{"formula": "monoclinic AgCNS", "case": "sheared by +4.5% between the [100] and [010] axes", "xc": "r2SCAN", "⟨d_NN⟩ [Å]": 1.525, "shortest bond length from Ag to its first coordination sphere [Å]": 2.109, "maximum first-shell Ag–neighbour separation r_max [Å]": 2.135}
{"formula": "VSn", "sg": "P6/mmm", "case": "ε_biax = +2% in the (101̄0) plane", "xc": "vdW-DF", "density of electronic states g(E) within roughly 0.2 eV on either side of the Fermi level [states/eV per atom]": 0.876}
{"formula": "CuBGeS4", "sg": "I-4", "xc": "MS0", "volume [Å³/atom]": 17.9}
{"formula": "SrAu2Al2", "sg": "P4/nmm", "xc": "MACE-MPA-0 (machine-learned potential)", "modulus of rigidity (Hill average) [GPa]": 27.00, "Young's modulus E in the Hill approximation [GPa]": 71.57, "stiffness matrix element C11 [GPa]": 115.7, "stiffness matrix element C12 [GPa]": 30.52, "stiffness matrix element C13 [GPa]": 57.03, "stiffness matrix element C33 [GPa]": 95.04}